Calculated properties

Q: What does LAK on r2SCAN geometries give for an O atom (bonded to 1 In and 2 Ga; 3.31 Å from the defect) at an O vacancy holding one H (charge +1; as H on metal; the missing O was bonded to 1 In, 1 Ga and 2 Zn; nearest metals Zn at 1.9 Å, Zn at 1.9 Å, In at 2.2 Å, Ga at 2.5 Å and Ga at 3.6 Å) in a-InGaZnO (In:Ga:Zn = 1:4:1) (remark: such values missed their lab check; a learned potential made the glass)?
A: The quadrupole coupling C_Q of ¹⁷O is 4.59 MHz.

Q: What does RPBE//rev-vdW-DF2 give for the reaction HI* → H* + I* on Si-terminated TaSi2(10-12) precovered with 7.9 Si per nm² (1.53 nm² cell) (remark: the reactant is unbound in this method, so this means little)?
A: The activation barrier from the adsorbed reactant is 0.12 eV.